Simulation summary

Formula  System  Functional  Remark  Result
ZrTiBr2  sheet, two layers, parallel, Br over Ti  LDA  -  electronic density of states near the Fermi level (within about 0.2 eV) 0.606 states/eV per atom; bilayer binding energy 0.171 J/m^2
ZrTe2  two-dimensional structure, untwisted bilayer, Te over a subsurface Te site of the other layer  LDA (VWN)  -  electronic density of states near the Fermi level (within about 0.2 eV) 0.327 states/eV per atom
CrPI  two-dimensional structure, 180°-twisted bilayer, P-on-Cr stacking  rSCAN  -  electronic density of states near the Fermi level (within about 0.2 eV) 0.473 states/eV per atom; spin polarisation of the electronic states near the Fermi level 99.95 %; maximum site-projected spin moment 2.623 Bohr magnetons
VS2  two-dimensional structure, double layer, 180° relative rotation, S facing a hollow of the other layer  LDA  -  electronic density of states near the Fermi level (within about 0.2 eV) 0.954 states/eV per atom; maximum site-projected spin moment 0.000 Bohr magnetons
HfSTe  sheet  MS2  -  electronic density of states near the Fermi level (within about 0.2 eV) 0.199 states/eV per atom
NbS2  two-dimensional structure, 180°-twisted bilayer, S-on-Nb stacking  PBE+D2  -  electronic density of states near the Fermi level (within about 0.2 eV) 0.584 states/eV per atom
Cr2S2Se  two-dimensional structure  PBE+D3(BJ)  doubtful: the cells may be in different spin or electronic states, so their differences needn't come from the stated change  electronic density of states near the Fermi level (within about 0.2 eV) 0.733 states/eV per atom; spin polarisation of the electronic states near the Fermi level 53.71 %; maximum site-projected spin moment 2.925 Bohr magnetons
CoO2  two-dimensional structure, 180°-twisted bilayer, O-on-O stacking  LDA  -  electronic density of states near the Fermi level (within about 0.2 eV) 0.846 states/eV per atom; spin polarisation of the electronic states near the Fermi level -51.96 %; maximum site-projected spin moment 0.644 Bohr magnetons
TaS2  sheet, two layers, parallel, S over S  r2SCAN+D3(BJ)  -  electronic density of states near the Fermi level (within about 0.2 eV) 0.506 states/eV per atom; bilayer binding energy 0.300 J/m^2
PtTe  two-dimensional structure, bilayer, parallel stacking, Te over Pt  rev-vdW-DF2  -  electronic density of states near the Fermi level (within about 0.2 eV) 0.569 states/eV per atom; bilayer binding energy 0.463 J/m^2
CoTe2  sheet  LDA  -  electronic density of states near the Fermi level (within about 0.2 eV) 0.565 states/eV per atom
HfTe2  two-dimensional structure, bilayer, parallel stacking, Te over Hf  LDA  -  electronic density of states near the Fermi level (within about 0.2 eV) 0.274 states/eV per atom